ordered In0.5GaAl0.5O3 (space group R3, rhombohedral), uniaxial strain ε = +1% along [1-100] | DFT-PBEsol (remark: doubtful) | directional harmonic mean hole mass ⟨1/mh*⟩⁻¹: 2.592 mₑ
α-Ga2O3, uniaxial strain ε = -2% along [0001] | DFT-PBEsol | directional harmonic mean hole mass ⟨1/mh*⟩⁻¹: 1.477 mₑ | strain-induced change in total energy: 3.596 meV atom⁻¹ | axial stress under uniaxial loading (tensile positive): -5.671 GPa
GeSSe (space group P3m1, trigonal) | r2SCAN+D3(BJ) (remark: doubtful) | directional harmonic mean hole mass ⟨1/mh*⟩⁻¹: 0.520 mₑ
B3NP2 (space group P3m1, trigonal), uniaxial strain ε = +1.5% along [11-20] | DFT-PBE | directional harmonic mean hole mass ⟨1/mh*⟩⁻¹: 0.348 mₑ | strain-induced change in total energy: 2.057 meV atom⁻¹ | axial stress under uniaxial loading (tensile positive): 4.545 GPa
PbBi2Nb2O9 (space group I4/mmm) | DFT (LDA) | directional harmonic mean hole mass ⟨1/mh*⟩⁻¹: 0.864 mₑ
ordered Si0.5Ge0.5 (space group R-3m, rhombohedral), +1.5% axial strain along [0001] at fixed cross-section | revPBE | directional harmonic mean hole mass ⟨1/mh*⟩⁻¹: 0.151 mₑ
Pb2TiSnO6 (space group P4/mmm), at 15 GPa | DFT-PBEsol | directional harmonic mean hole mass ⟨1/mh*⟩⁻¹: 0.429 mₑ
Sn2GeSiO8 (space group Cmm2) | DFT-PBE | directional harmonic mean hole mass ⟨1/mh*⟩⁻¹: 1.552 mₑ
Ruddlesden–Popper Sr3Ti2O7, biaxially strained by +2% in the (001) plane | DFT-PBE | directional harmonic mean hole mass ⟨1/mh*⟩⁻¹: 1.466 mₑ | strain-induced change in total energy: 8.212 meV atom⁻¹ | average in-plane stress (tensile positive): 4.880 GPa
KLiO8I2 (space group R-3m), at 5 GPa | GLLB-SC (remark: doubtful) | directional harmonic mean hole mass ⟨1/mh*⟩⁻¹: 3.002 mₑ
Li2SrGeS4 (space group I-42m, tetragonal), biaxially strained by +0.8% in the (001) plane | PBE+D3 | directional harmonic mean hole mass ⟨1/mh*⟩⁻¹: 0.786 mₑ | strain-induced change in total energy: 0.688 meV atom⁻¹ | average in-plane stress (tensile positive): 0.656 GPa
monoclinic WO3 (space group P2_1/c, monoclinic), under +3.6% shear between [010] and [100] | DFT (r2SCAN) (remark: doubtful: the cells may differ in a second way, such as a distortion that only some of them made, so their differences needn't come from the stated change) | directional harmonic mean hole mass ⟨1/mh*⟩⁻¹: 1.815 mₑ
Sc2Al2BN5 (space group R3m) | DFT-PBE | directional harmonic mean hole mass ⟨1/mh*⟩⁻¹: 5.804 mₑ
Mg2GeSiO6 (space group R3), +1% biaxial strain in the (0001) plane | DFT (r2SCAN) | directional harmonic mean hole mass ⟨1/mh*⟩⁻¹: 2.422 mₑ
SiO2 (space group Imma, orthorhombic), biaxially strained by +1.6% in the (100) plane | DFT (r2SCAN) (remark: doubtful) | directional harmonic mean hole mass ⟨1/mh*⟩⁻¹: 1.851 mₑ
ordered PbSe0.25S0.25Te0.5 (space group P2/m, monoclinic) | DFT-PBE (remark: doubtful) | directional harmonic mean hole mass ⟨1/mh*⟩⁻¹: 0.107 mₑ
ordered AlSe0.25S0.75 (space group P-3m1, trigonal), P-3m1 chemical order, 17% hetero-pairs | PBE+D3(BJ) | directional harmonic mean hole mass ⟨1/mh*⟩⁻¹: 0.562 mₑ | relative energy vs. P3m1 ordering: 0.008 meV atom⁻¹
Ba3AlAs3 (space group Cmce, orthorhombic), biaxially strained by +4.5% in the (001) plane | DFT-PBEsol | directional harmonic mean hole mass ⟨1/mh*⟩⁻¹: 0.639 mₑ | average in-plane stress (tensile positive): 2.982 GPa
PbLa2TiO6 (space group R-3) | mBJ (remark: doubtful) | directional harmonic mean hole mass ⟨1/mh*⟩⁻¹: 0.924 mₑ
ordered Li0.8Na0.2F (space group I4/mmm, tetragonal), under +3.38% shear between [001] and [100] | mBJ (remark: doubtful) | directional harmonic mean hole mass ⟨1/mh*⟩⁻¹: 3.422 mₑ
LuGaO3 (space group P6_3/mmc, hexagonal), under +0.75% shear between [0001] and [11-20] | DFT-PBEsol | directional harmonic mean hole mass ⟨1/mh*⟩⁻¹: 1.134 mₑ
YSc2Ga2N5 (space group R-3m, rhombohedral) | mBJ | directional harmonic mean hole mass ⟨1/mh*⟩⁻¹: 0.830 mₑ
orthorhombic PbF2, biaxially strained by +1% in the (010) plane | DFT-PBE (remark: doubtful) | directional harmonic mean hole mass ⟨1/mh*⟩⁻¹: 1.644 mₑ
monoclinic HfO2 (space group P2_1/c, monoclinic), at p = 7.5 GPa | DFT-PBEsol (remark: doubtful) | directional harmonic mean hole mass ⟨1/mh*⟩⁻¹: 1.475 mₑ
SnPtSe4, two-dimensional crystal | SCAN | directional harmonic mean hole mass ⟨1/mh*⟩⁻¹: 0.443 mₑ
GaAlS3 (space group R-3, rhombohedral) | DFT-PBE | directional harmonic mean hole mass ⟨1/mh*⟩⁻¹: 0.639 mₑ
Sn2HfTiO6 (space group Amm2) | LAK | directional harmonic mean hole mass ⟨1/mh*⟩⁻¹: 0.520 mₑ
HfSi5N8 (space group Pm, monoclinic), biaxially strained by +2.4% in the (001) plane | GFN1-xTB (tight binding) | directional harmonic mean hole mass ⟨1/mh*⟩⁻¹: 2.316 mₑ | strain-induced change in total energy: 11.11 meV atom⁻¹ | average in-plane stress (tensile positive): 6.069 GPa
In6GaAlN8 (space group P3m1), +1.5% biaxial strain in the (0001) plane | DFT (LDA) | directional harmonic mean hole mass ⟨1/mh*⟩⁻¹: 0.219 mₑ | strain-induced change in total energy: 5.508 meV atom⁻¹ | average in-plane stress (tensile positive): 4.347 GPa
MgZn5O6 (space group P31m) | optB88-vdW | directional harmonic mean hole mass ⟨1/mh*⟩⁻¹: 0.570 mₑ
ZrSi2N4 (space group Pm, monoclinic), uniaxial strain ε = -1.2% along [010] | DFT (LDA) (remark: doubtful) | directional harmonic mean hole mass ⟨1/mh*⟩⁻¹: 1.443 mₑ
BiNbO4 (space group P-4m2, tetragonal) | DFT (r2SCAN) | directional harmonic mean hole mass ⟨1/mh*⟩⁻¹: 0.740 mₑ